RPBE on rescaled r2SCAN geometries run on RuSi (space group No. 221), B trapped at a vacancy of Si, boron with 4 Ru and 1 Si in its coordination shell (remark: not checked against measurements) finished: vacancy trapping energy of interstitial boron neglecting zero-point energy (positive when trapping is favorable) = 1.32 eV, energy released when the vacancy captures an interstitial B atom (positive if exothermic, with r²SCAN zero-point correction) = 1.37 eV
r2SCAN+rVV10 run on (Zn, Ti)-codoped GaN in the rocksalt structure (25% and 25% of cation sites, respectively), zero stress, one Ga24Zn12Ti12N48 special quasirandom structure (SQS) (remark: not checked against measurements) finished: a-axis length = 4.251 Å
DFT-PBEsol run on polar orthorhombic (Pca21) Hf0.5Zr0.5O2 with Ca on 3.12% of the cation sites and compensating vacancies on 1.56% of the O sites, (001) film at -1% biaxial strain, one quasi-random Zr16Hf15CaO63 cell, single domain, axis 1 the long one and 3 along the polarization as counted from fluorite (remark: not checked against measurements) finished: piezoelectric charge constant d33,f of a clamped film, perpendicular to the film plane = -2.60 pm/V
harmonic transition-state theory on rev-vdW-DF2 run on SiH2Cl2* → SiH2Cl* + Cl* on Mo(110) (remark: this method missed its lab check on barriers; it probably has a faster way to split) finished: 200 °C forward rate constant, log10(k/s⁻¹) = 12.6, 300 °C forward rate constant, log10(k/s⁻¹) = 12.6, 400 °C forward rate constant, log10(k/s⁻¹) = 12.6, common logarithm of the rate constant of the back reaction in s⁻¹ per site, at 300 °C and unit coverages = 3.8, log10 of the reaction probability per gas-surface collision at 300 °C = 0.0
DD-PBE0 run on (O2)_i in amorphous In–Ga–Zn–O (In:Ga:Zn = 4:1:1), void-adjacent site, q = 0 geometry: triplet O2, no metal bond on one O, d(O–In) = 2.59 Å for the other, E_F = E_CBM, referenced to gas-phase O2 (remark: a learned potential made the glass; not checked against measurements, and a related check on crystals missed; without dispersion; one site in one model) finished: E_f (q = 0) = 0.90 eV, E_f (q = -1) = -0.19 eV, E_f (q = -2) = -0.65 eV
r2SCAN-D4//ωB97X-D3(BJ) run on gas-phase abstraction Ru(chd)(CO)3 + OH → Ru(cyclo[CH2CHCHCHCHCH])(CO)3 + H2O, chd: 1,3-cyclohexadiene (remark: the same calculation in ωB97M-V missed its lab check on transition metals' reaction enthalpies) finished: 298 K reaction enthalpy = -133.2 kJ mol⁻¹
DFT-PBEsol run on anatase TiO2 supercell of 8 formula units with 2 Ga and 1 Mo substituting for Ti, energetically most favorable arrangement found, no external stress, Cm space group, axes of the anatase parent cell with a ≤ b (remark: the same calculation in PBEsol on the r2SCAN+rVV10 structure missed its lab check) finished: high-frequency dielectric constant along a = 6.22, high-frequency relative permittivity ε_∞ in the b direction = 6.14, optical-frequency dielectric constant for E ∥ c = 5.92
DFT (r2SCAN) run on Cl occupying the oxygen site in a-InGaZnO4, charge -1, as a chloride ion, with two electrons trapped near it, with Cl bonded to Zn at 2.30 Å, In at 2.52 Å, In at 2.54 Å, In at 2.82 Å (remark: a learned potential made the glass; in a larger cell the conduction band may take its electrons) finished: highest harmonic frequency from a partial Hessian of the defect atoms only = 308 1/cm, Bader charge on that Cl atom = -0.67 e
r2SCAN+rVV10 run on WCl6 adsorbed on amorphous HfO2 with 6.7 OH per nm², coverage 0.84 per nm², intact (remark: one small patch, and a learned potential made the glass; at best metastable, as a reacted form is lower in r2SCAN+rVV10; a bond of the surface opens) finished: closest bonding distance of adsorbate Cl to surface Hf = 2.98 Å, closest bonding distance of adsorbate W to surface O = 1.78 Å, shortest O-H···Cl hydrogen bond length, from surface H to acceptor Cl = 1.97 Å, maximum adsorption-induced W–Cl bond length change = 0.243 Å
r2SCAN ΔSCF on r2SCAN+rVV10 geometries run on p(2×2) asymmetric-dimer reconstruction of clean Si(100), C atom (bonded to O and Cr; one of 5 alike) of intact adsorbed Cr(CO)6, θ = 0.85 nm⁻² (remark: not checked against measurements) finished: initial-state part of the C 1s shift (relative to C bonded to O and Cr in gaseous Cr(CO)6) = 0.08 eV
r2SCAN on PBEsol geometries run on Ni2Si (space group No. 62), antisite disorder, LRO parameter 0.74, ordered = 1, random = 0 (remark: a cell changed shape, which a film might not allow) finished: approximate percentage of the projected density of states at E_F on Si atoms = 6 %, approximate percentage of the projected density of states at E_F on Ni atoms = 94 %
DFT (r2SCAN) run on L12 Pt3Ag (space group No. 221), geometry optimized at the r²SCAN level finished: average carrier speed at the Fermi level = 6.09 ×10⁵ m/s
r2SCAN-D4/SMD//B3LYP-D4 run on aqueous-phase reaction of OH⁻ with Si(OH)3-SiH3 (Si cluster model) that breaks the Si-Si bond, 2 additional explicit water molecules, 1 M etchant, associative mechanism (remark: this method missed its lab check; the change with temperature is unreliable) finished: log₁₀(k_TST/s⁻¹) per bond (80 °C, [etchant] = 1 M) = 5.5
r2SCAN+rVV10 run on silylated SiO2 (α-cristobalite, (101) face) with 2.4 –OSi(CH₃)₃ and 2.4 residual OH per nm², C atom (in C7H6O; bonded to 3 C) of reacted benzaldehyde (turned into C8H9O (with CH3 from the slab, on Si)), θ = 0.61 nm⁻² (remark: one of several forms of this termination; other products may be lower) finished: min. C-C bond distance = 1.39 Å, largest bonded C–C distance = 1.51 Å, vertical position with respect to the top non-H surface atom prior to adsorption = -0.3 Å
r2SCAN+rVV10 run on fluorinated (110) face of rutile-phase SnO2 carrying 4.7 terminal and 4.7 bridging fluorine atoms per square nanometer, after exchange of 4.7 oxygen atoms per square nanometer for 2 F apiece, removal of one surface atom as SnF4(g), 1.29 nm² surface cell (remark: not checked against measurements; a rebuilt layer, which a real surface needn't reach; an upper bound; sensitive to the slab's thickness) finished: energy cost of removal at the easiest site found, with any ligands abstracted from the surface = 1.77 eV
harmonic transition-state theory on rev-vdW-DF2 run on reaction Ru(dmbd)(CO)3* + O* → Ru(CO)3* + CH3C(CH2)C(CH3)CH2O* on Ru(10-15), dmbd: 2,3-dimethylbutadiene (remark: this method missed its lab check on barriers; only an estimate, as no saddle converged) finished: log10 k_fwd (s⁻¹ per site, unit coverages) at 200 °C = -10.8, log10 k_fwd (s⁻¹ per site, unit coverages) at 300 °C = -6.1, log10 k_fwd (s⁻¹ per site, unit coverages) at 400 °C = -2.7, common logarithm of the rate constant of the back reaction in s⁻¹ per site, at 300 °C and unit coverages = -11.6
detailed balance with unit sticking on optB88-vdW//rev-vdW-DF2 run on SiH3OC(CH3)(CHC(CH3)(O)) on a PtSi(011) surface with an outermost Si layer (Miller indices for b < a < c) (remark: the same calculation in rev-vdW-DF2 missed its lab check on binding energies; a lower, chelated state may have been missed) finished: lg(k_des/s⁻¹) at T = 200 °C = -8.5, lg(k_des/s⁻¹) at T = 300 °C = -3.8, lg(k_des/s⁻¹) at T = 400 °C = -0.4
PBEsol ΔSCF on HSE06 geometries run on SiO2 on Si3N4 (model 2), N atom (bonded to 1 N at 1.55 Å and 3 Si at 1.80 to 1.91 Å; 1.5 Å from the defect's centre; 6.3 Å into the amorphous Si3N4 from the interface) at an N dangling bond (backed by two Si) (charge +1; 5.3 Å into the amorphous Si3N4 from the interface) in a stack (remark: atoms' shifts narrowly missed their lab check; one small model of the interface) finished: N 1s core-level shift relative to the same atom in the defect-free structure = 2.84 eV, initial-state component of the N 1s CLS vs. the same atom in the defect-free cell = 3.17 eV, ΔE_B^final(N 1s), screening term only, vs. the same atom without the defect = -0.33 eV
DFT (r2SCAN) run on amorphous gallium-zinc oxide (1:1 Ga:Zn), Zn atom (bonded to 4 O; 3.25 Å from the defect) at interstitial H (charge +1; as a hydroxyl; nearest metals Zn at 2.3 Å, Zn at 2.4 Å, Zn at 2.5 Å, Zn at 2.8 Å and Zn at 3.2 Å) (remark: not checked against measurements; a learned potential made the glass; without the cell's charged background, about 0.2 eV higher per unit of positive charge; with the core hole its sign may differ) finished: initial-state zinc 1s core-electron binding energy minus its mean value in the film without defects = -0.58 eV, Zn 1s BE shift (initial state only, same atom, defective minus pristine) = 0.16 eV
RPBE on rescaled rev-vdW-DF2 geometries run on outward diffusion of O at the Al-terminated γ-TiAl(110) surface, indices of the four-atom cell, 1.5 O atoms/nm², from its most stable site up to 2.15 Å deep to that on the surface (remark: not checked against measurements) finished: zero-point-exclusive overall barrier height = 0.98 eV
hybrid DFT (HSE06) run on beta-Si3N4 (space group P63/m), Al on Si's site next to C on N's site, charge +1, spin 1/2, on the N site with 3 Si at a mean 1.73 Å, about C1 symmetry, nucleus: Si with 3 N at 1.71 to 1.73 Å and 1 C at 1.93 Å, 1.93 Å from the atom with the most spin, the lower in isotropic coupling's size of 2 such (remark: the isotropic part lacks core polarization) finished: A_iso(²⁹Si) = 7.36 MHz, axial spin-dipolar term b of the ²⁹Si A-tensor (A∥ = a_iso + 2b) = -2.40 MHz
rev-vdW-DF2 run on the reaction SiH2Cl2* → SiHCl2* + H* on Si/Ti-terminated C54-TiSi2(131) (axes a < b < c) (remark: this method missed its lab check; it probably has a faster way to split) finished: transition-state energy relative to the adsorbed reactant = 0.00 eV, transition-state energy referenced to the vapor-phase reactant = -1.65 eV
r2SCAN+rVV10 run on t-phase (P42/nmc) Hf0.5Zr0.5O2 with La and Ga dopants on 6.25% and 6.25% of the cation sites and compensating vacancies on 3.12% of the O sublattice, zero stress, one Hf14Zr14La2Ga2O62 special quasirandom structure (SQS) (remark: the tetragonal cell is distorted, and is tetragonal only on average) finished: theoretical density = 7.976 g/cc
rev-vdW-DF2 run on inward diffusion of O at the Ir(111) surface, the most weakly bound atom of an adsorbed layer of 5.2 O atoms/nm² (3 per cell), with the others left on the surface, from its most stable site on the surface to that up to 2.15 Å deep (remark: not checked against measurements; rough, as the saddle is mainly a motion of other atoms) finished: shift in activation energy due to zero-point vibrations = -0.01 eV, frequency prefactor evaluated at 300 °C = 5.3e+12 s⁻¹
RPBE on r2SCAN geometries run on Rh (space group No. 225), Si on Rh's site at the intrinsic stacking fault on (111) (remark: not checked against measurements) finished: segregation energy at the site closest to the fault plane (negative = bound) = -0.109 eV
rev-vdW-DF2 run on monomeric trimethylaluminum on bare Ni(111), coverage 1.20 × 10¹⁴ cm⁻², molecular state (remark: the same calculation in r2SCAN+rVV10 missed its lab check; counts from the monomer, though the vapour can be largely dimers; at best metastable, as a reacted form is lower in r2SCAN+rVV10) finished: adsorption energy (negative if bound) = -1.49 eV
r2SCAN+rVV10 run on Al2O3 (amorphous), reaction Al-O + HF → Al-F + H-O of one molecule with one Al-O bond, single reaction site picked for a low TS: breaking bond 1.88 Å, first shell of attacked Al 5 O, first shell of leaving O 3 Al, angles to the bond at leaving atom 94° and 131° (remark: barely checked against measurements; a learned potential made the glass; probably about 0.2 eV too low, to judge by coupled cluster on molecules; the search is unsure in glasses with a metal) finished: reaction barrier measured from the free molecule and the empty glass = -0.57 eV
B2GP-PLYP-D3(BJ)//ωB97X-D3(BJ) run on gas-phase dissociation RhCp(CO)(NMe3) → RhCp(NMe3) + CO (remark: not checked against measurements) finished: bond cleavage energy at 0 K = 2.61 eV
DFT-PBEsol run on zinc-blende CdTe (space group F-43m), H migration by the interstitial mechanism, path: the lowest for long-range travel, charge +1 (remark: not checked against measurements) finished: minimum eigenvalue of ΔP_ij = P_ij(saddle) − ⟨P_ij(ground state)⟩, averaged over orientations, P being the elastic dipole tensor (positive for expansion) = -5.8 eV, intermediate principal component of the activation elastic dipole, saddle point minus orientation-averaged ground state (positive if it expands the crystal) = -1.4 eV, largest eigenvalue of ΔP_ij = P_ij(saddle) − ⟨P_ij(ground state)⟩ averaged over orientations (positive for lattice expansion) = -1.0 eV
LAK ΔSCF on r2SCAN geometries run on metal-insulator-metal stack of amorphous HfO2 and amorphous SiO2 with TiN(001) electrodes (oxygen excess of 1.7 nm⁻²), Si atom (bonded to 3 O at 1.60 to 1.61 Å and 1 F at 1.63 Å; bonded to the added F; 3.6 Å into the amorphous SiO2 from the electrode's outer plane) at F on O's site (2.1 Å into the amorphous SiO2 from the electrode's outer plane) in a stack (remark: atoms' shifts narrowly missed their lab check; one small model of the interface; the shift's zero is unsure by a few tenths of an eV; the frozen core made Si's shifts 12% too large in test molecules) finished: Si 2p core-level shift relative to the mean binding energy 3 to 5.5 Å from the metal in defect-free amorphous SiO2 = 0.92 eV
B3LYP-D4/C-PCM with 12 explicit outer waters run on aqueous [Y(HO2)2(OH)(H2O)3], dodecahedral, singlet, ligand bound by 2 O and 2 OH, protonated at coordinated O ×2; ligand, in any protonation state: peroxide finished: Y–O(ligand) distance (mean) = 2.271 Å, mean bond length from Y to the ligand's OH = 2.410 Å, mean Y–O(hydroxo) distance = 2.298 Å, average yttrium–water bond length = 2.437 Å, hydrogen-bond number N_HB (donor: solute, acceptor: outer waters) = 8, total number of HBs accepted from the outer solvating waters = 8
DFT (r2SCAN) run on W2C (space group No. 162), silicon diffusing by the vacancy mechanism, substitutional on the W site, paired with a W vacancy, chemical potentials limited by the elemental phases or spontaneous vacancy formation, competing compounds neglected (remark: this method missed its lab check; diffusion in real samples may be far faster) finished: activation energy of diffusion with equilibrium vacancies, W-rich = 3.17 eV, activation energy of diffusion with equilibrium vacancies, C-rich = 3.13 eV